According to G0W0@r2SCAN, InSn4 (P6/mmm) has a lifetime of electrons at 2 eV by G0W0 of 12.0 fs, an inelastic mean free path of electrons at 2 eV by G0W0 of 16.8 nm, an inelastic mean free path of electrons at 5 eV by G0W0 of 3.4 nm, a lifetime of holes at 2 eV by G0W0 of 7.6 fs and an inelastic mean free path of holes at 2 eV by G0W0 of 8.7 nm.
According to DFT-PBEsol, Sc7As5Te2 (R-3m) has a volume of 21.0 Å³/atom.
According to r2SCAN+rVV10, GaAl3P4 (Cm) has a bulk modulus of 91 GPa.
At the r2SCAN+rVV10 level, Li2IrF (P63/mmc) shows a formation energy of -1.65 eV/atom.
According to r2SCAN+rVV10, Li2MgCd4SiTe8 (I-4m2) has a shear modulus of 11 GPa and a Young's modulus of 31 GPa.
At the DFT-r2SCAN level, the (211) surface of TiPt2Zn (Fm-3m) shows a surface energy of 1.60 J/m2.
According to DFT-r2SCAN, HgWAsPSe2 (P3m1) has an electronic permittivity by r2SCAN of 13.43.
At the PBEsol with ACBN0's U's level, TiGe7O16 (Cmmm) shows a mean U of the most electronegative anion's p shell by ACBN0 of 8.6 eV.